FeSbI (space group Pmn2₁, No. 31) / r2SCAN / lowest q = 0 optical phonon frequency ν_opt (minus sign if imaginary): 96.76 1/cm
TiNbRu2 (space group P4/mmm), +1% biaxial strain in the (001) plane / PBEsol / density of electronic states g(E) within roughly 0.2 eV on either side of the Fermi level: 0.909 states/eV per atom / Fermi-surface average of v_F: 3.438 10⁵ m/s / ΔE vs. the undeformed cell: 2.003 meV/atom / average in-plane stress (σ_xx + σ_yy)/2 (tensile > 0): 2.702 GPa